DFT results

Crystal & Space group & System & Theory & ΔE$_{f}$ [eV] \\
\hline
MnFeGa2 & P4/mmm & neutral Ga-on-Mn antisite, 32-atom cell, from the pure elements & GGA-PBEsol & 0.92 \\
Y-Sc-Cu compound YSc$_{3}$Cu$_{4}$ & P4/mmm & neutral Y antisite on the Sc site (Y$_{Sc}$) (site 1 of 3), 32-atom cell, chemical potentials of the pure elements & PET-MAD-S 1.6 (machine-learned potential) & 0.28 \\